Within WC, tetragonal Co2NbTaSi2 (P-4m2, #115) (remark: without LO-TO splitting) is found to have a highest zone-center phonon of 377 cm-1. Within r²SCAN, orthorhombic Al2In2NP3 (Pmm2, #25) (-3% uniaxial strain along [010]) is found to have a lowest optical phonon at the zone centre (negative if imaginary) of 67.02 cm⁻¹. rhombohedral MoTaSi3C5 (R3m, #160) was studied in HSE12s, where its density of states within about 0.2 eV of the Fermi level equals 0.268 states/eV per atom. orthorhombic SnCu2GeO6 (Pmm2, #25) was studied in r2SCAN+D3(BJ) (remark: not the ground state; doubtful: two programs disagree under rVV10), where its lattice constant b equals 7.846 Å and its lattice constant c equals 4.982 Å. tetragonal InZn2Hf3 (P4/mmm, #123) (+1% uniaxial strain along [001], other dimensions held) was studied in OFR2, where its density of states within about 0.2 eV of the Fermi level equals 0.742 states/eV per atom. RbZnP (P63/mmc) was studied in PET-OMat-S+D3(BJ) (machine-learned potential), where its bulk modulus equals 38 GPa. wurtzite ZnTe (P63mc, #186) (-2.4% biaxial strain in the (10-10) plane) was studied in vdW-DF3-opt1, where its energy relative to the unstrained cell equals 10.93 meV/atom and its mean in-plane stress, positive in tension equals -2.350 GPa. Within SOGGA, CaIn2O4 (Fd-3m) (remark: doubtful: it includes the strain energy of another functional's geometry) is found to have a formation energy of -2.04 eV/atom. Within GGA-PBEsol, monoclinic HfCu2Sr2Se5 (C2/m, #12) is found to have a lowest optical phonon at the zone centre (negative if imaginary) of 44.50 cm⁻¹. Within PET-OMAD-S (machine-learned potential), trigonal PtNi2Sc3 (P-3m1, #164) is found to have a bulk modulus of 120 GPa. rhombohedral CuF3 (R-3c, #167) was studied in vdW-DF2, where its lowest optical phonon at the zone centre (negative if imaginary) equals 109.6 cm⁻¹. trigonal AlIn7N4P4 (P3m1, #156) was studied in r2SCAN-L, where its volume equals 19.8 Å³/atom. monoclinic Ga2HgSe2Te2 (C2, #5) was studied in PET-OMat-S (machine-learned potential) (remark: without LO-TO splitting), where its highest zone-center phonon equals 225 cm-1. Within HSE, tetragonal GaInCuAuTe4 (I-4, #82) is found to have a volume of 30.3 Å³/atom. Within r²SCAN, rhombohedral WNb3O6 (R3, #146) is found to have a volume of 11.3 Å³/atom. tetragonal AuCaSi (P4/nmm, #129) (on the lattice of CaRhSi) was studied in GGA-PBEsol, where its resistivity from phonons at 300 K (in the basal plane) equals 35.90 μΩ cm, its resistivity from phonons at 300 K (along c) equals 80.44 μΩ cm, its electron-phonon coupling constant λ equals 0.420 and its electrons' mean free path at 300 K equals 4.476 nm. trigonal Ag2Cu2MgSr (P-3m1, #164) (on the lattice of SrMgCu2Zn2) was studied in r2SCAN+SOC, where its density of states within about 0.2 eV of the Fermi level equals 0.357 states/eV per atom. KRb3Br4F4 (Amm2) was studied in DFT-LDA, where its electron effective mass equals 0.94 m_e. monoclinic BiYLi2Te4 (P2/m, #10) was studied in GGA-PBEsol (remark: doubtful), where its electron effective mass equals 0.26 m_e. In3Ga3Sb5P (Cm) was studied in r²SCAN, where its mean distance from P to its 4 nearest neighbours equals 2.525 Å and its mean distance from Sb to its 4 nearest neighbours equals 2.741 Å. orthorhombic Sc2O2S (Immm, #71) was studied in r²SCAN, where its hole mass (harmonic mean over directions) equals 1.585 m_e and its highest zone-centre vibration of the computed cell equals 599.2 cm⁻¹. orthorhombic SiSn (Iba2, #45) was studied in GGA-PBEsol (remark: doubtful: two programs disagree under PBEsol; metallic, and in good metals electrons carry most of the heat; the lattice part leaves out scattering by electrons, so may be too high), where its mean lattice thermal conductivity at 300 K equals 2.119 W/(m K). Within PET-OMAD-S (machine-learned potential), cubic V2RbCsN4 (F-43m, #216) is found to have a shear modulus (Hill average) of 38.16 GPa, a Young's modulus (Hill average) of 102.7 GPa, a highest zone-centre vibration of the computed cell of 1057 cm⁻¹, a Poisson's ratio (Hill average) of 0.346, a longitudinal speed of sound in a polycrystal of 6.029 km/s and a transverse speed of sound in a polycrystal of 2.929 km/s. Ca2IrCuN2 (Pmmm) was studied in GGA-PBEsol (remark: without LO-TO splitting), where its highest zone-center phonon equals 949 cm-1.